We ran r2SCAN+rVV10 on interstitial Ta (Ta_i) in 2H-MoTe2 in P6_3/mmc and found that its distance from the Ta atom to its nearest neighbour, Mo (charge 0) is 2.63 Å and its distance from the Ta atom to its nearest neighbour, Mo (charge -1) is 2.62 Å.